DFT-r2SCAN run on As2CdSn2 [R-3m], +4.5% shear deformation between [11-20] and [1-100] finished: min. optical phonon freq. at Γ (imag. as negative) = 56.54 cm⁻¹
DFT-PBEsol run on GePbS2Sn4Te4 [Cm] finished: min. optical phonon freq. at Γ (imag. as negative) = 25.45 cm⁻¹
DFT-r2SCAN run on InAl2BN4 [P-42m] finished: min. optical phonon freq. at Γ (imag. as negative) = 214.9 cm⁻¹, mean phonon thermal conductivity κ_ph at a temperature of 300 K = 42.49 W/(m K), lattice thermal conductivity perpendicular to the c axis at room temperature = 45.05 W/(m K), κ_L,c(300 K) = 37.37 W/(m K), isotopically pure lattice thermal conductivity κ_pure at room temperature, averaged over x, y and z = 42.84 W/(m K)
DFT-r2SCAN run on AlAs3In3Sb [Pmm2] finished: min. optical phonon freq. at Γ (imag. as negative) = 52.16 cm⁻¹
PET-MAD-S 1.6 (machine-learned potential) run on HfRuTiZn [I4/mmm] finished: min. optical phonon freq. at Γ (imag. as negative) = 99.58 cm⁻¹
DFT-HSE06 run on Si3GeC6 [Cm] finished: min. optical phonon freq. at Γ (imag. as negative) = 173.6 cm⁻¹
DFT-PBEsol run on TaW3 [Cmcm] finished: min. optical phonon freq. at Γ (imag. as negative) = 142.3 cm⁻¹, electron-phonon interaction constant lambda = 0.175, electron MFP at room temperature = 26.06 nm
DFT-r2SCAN run on Al2As4Sr3 [C2/c] finished: min. optical phonon freq. at Γ (imag. as negative) = 56.38 cm⁻¹, mean high-frequency relative permittivity = 7.981, mean long-wavelength refractive index = 2.825
SevenNet-l3i5 (machine-learned potential) run on AgAsCl6Rb [C2], cell parameters taken from KAgAsCl6 finished: min. optical phonon freq. at Γ (imag. as negative) = 10.56 cm⁻¹
DFT-PBEsol run on SrGaAlTe4 [P4/nbm] finished: min. optical phonon freq. at Γ (imag. as negative) = 39.38 cm⁻¹
PET-OMat-S (machine-learned potential) run on CIrMgNi2 [P4/mmm] finished: min. optical phonon freq. at Γ (imag. as negative) = 103.9 cm⁻¹
DFT-HSE06 run on Ca4PBr5 [C2/m] finished: min. optical phonon freq. at Γ (imag. as negative) = 44.76 cm⁻¹